Crystal	Symmetry	Theory	Band centre from the Fermi level (filled shells, S 3p) [eV]
Pt2TeS6	P-31m	r2SCAN+rVV10	-4.30